| Compound | System | Method | Remark | Result |
|---|---|---|---|---|
| amorphous Ga2O3 | Ga atom (bonded to 4 O; 3.76 Å from the defect) at an O vacancy (charge 0; the missing O was bonded to 3 Ga; nearest metals Ga at 1.6 Å, Ga at 1.6 Å, Ga at 2.7 Å, Ga at 3.1 Å and Ga at 3.6 Å) | LAK on r²SCAN geometries | such values missed their lab check; a learned potential made the glass | quadrupole coupling C_Q of ⁷¹Ga 22.0 MHz |
| a-In–Ga–Zn–O with cation ratio In:Ga:Zn = 1:4:1 | Ga atom (bonded to 6 O; 3.74 Å from the defect) at an O vacancy (charge +2; the missing O was bonded to 1 In, 2 Ga and 1 Zn; nearest metals In at 2.4 Å, Ga at 2.5 Å, Zn at 2.7 Å, Ga at 2.8 Å and Zn at 3.2 Å) | r2SCAN meta-GGA | such values missed their lab check; a learned potential made the glass; includes a lasting rearrangement of the glass | quadrupole coupling C_Q of ⁷¹Ga -16.7 MHz; field-gradient asymmetry η 0.56 |
| amorphous InGaO_x (In/Ga = 1/2) | Ga atom (bonded to 4 O; 2.87 Å from the defect) at an O vacancy (charge +2; the missing O was bonded to 2 Ga; nearest metals Ga at 2.2 Å, Ga at 2.7 Å, Ga at 2.9 Å, In at 3.4 Å and In at 3.5 Å) | HSE06 on r²SCAN geometries | such values missed their lab check; a learned potential made the glass; the sign means little, as η is near 1 | quadrupole coupling C_Q of ⁷¹Ga 35.8 MHz |
| amorphous GaZnO_x (Ga/Zn = 5/1) | Ga atom (bonded to 4 O at 1.81 to 1.86 Å), defect-free, quenched sample 7 | r²SCAN with semicore states | such values missed their lab check; a learned potential made the glass | quadrupole coupling C_Q of ⁷¹Ga 9.9 MHz |
| amorphous In-Ga oxide (In:Ga = 1:5) | Ga atom (bonded to 4 O; to 5 O without the defect; 2.77 Å from the defect) at interstitial H (charge +1; as a hydroxyl; nearest metals Ga at 2.3 Å, Ga at 2.6 Å, Ga at 2.8 Å, Ga at 2.8 Å and Ga at 2.8 Å) | r2SCAN meta-GGA | such values missed their lab check; a learned potential made the glass | quadrupole coupling C_Q of ⁷¹Ga 11.9 MHz; field-gradient asymmetry η 0.88 |
| amorphous GaZnO_x (Ga/Zn = 2/1) | Ga atom (bonded to 4 O at 1.83 to 1.88 Å), defect-free, quenched sample 6 | r²SCAN with semicore states | such values missed their lab check; a learned potential made the glass | quadrupole coupling C_Q of ⁷¹Ga -23.4 MHz |
| amorphous GaZnO_x (Ga/Zn = 1/5) | Ga atom (bonded to 4 O; 3.02 Å from the defect) at interstitial H (charge -1; as a hydroxyl; nearest metals Zn at 2.5 Å, Zn at 2.5 Å, Zn at 2.8 Å, Zn at 2.9 Å and Ga at 3.0 Å) | HSE06 on r²SCAN geometries | such values missed their lab check; a learned potential made the glass; metals trap two of the electrons, and in HSE06 such forms are almost never as stable as charge +1; includes a lasting rearrangement of the glass | quadrupole coupling C_Q of ⁷¹Ga 18.4 MHz |
| a-In–Ga–Zn–O with cation ratio In:Ga:Zn = 2:3:1 | Ga atom (bonded to 4 O; 3.30 Å from the defect) at an O vacancy with one H 3.0 Å away (charge -1; as H on metal; the missing O was bonded to 2 Ga and 1 Zn; the metals nearest to the vacant site are Zn at 1.8 Å, In at 2.0 Å, In at 2.5 Å, Ga at 3.3 Å and Ga at 3.5 Å) | HSE06 on r²SCAN geometries | such values missed their lab check; a learned potential made the glass; metals trap two of the electrons, and in HSE06 such forms are almost never as stable as charge +1; includes a lasting rearrangement of the glass | quadrupole coupling C_Q of ⁷¹Ga 21.1 MHz |
| amorphous Ga-Zn oxide (Ga:Zn = 1:1) | Ga atom (bonded to 4 O; 2.69 Å from the defect) at interstitial H (charge -1; as H on metal; nearest metals Zn at 1.6 Å, Zn at 1.6 Å, Ga at 2.7 Å, Ga at 3.0 Å and Ga at 3.4 Å) | HSE06 on r²SCAN geometries | such values missed their lab check; a learned potential made the glass; usually not the lowest form at this charge; includes a lasting rearrangement of the glass | quadrupole coupling C_Q of ⁷¹Ga 13.5 MHz |
| amorphous InGaO_x (In/Ga = 1/1) | Ga atom (bonded to 4 O; to 5 O without the defect; 2.83 Å from the defect) at an O vacancy holding one H (charge +1; as H on metal; the missing O was bonded to 1 In and 2 Ga; nearest metals Ga at 1.6 Å, In at 2.2 Å, Ga at 2.8 Å, In at 3.4 Å and Ga at 3.6 Å) | LAK on r²SCAN geometries | such values missed their lab check; a learned potential made the glass; includes a lasting rearrangement of the glass | quadrupole coupling C_Q of ⁷¹Ga 11.1 MHz |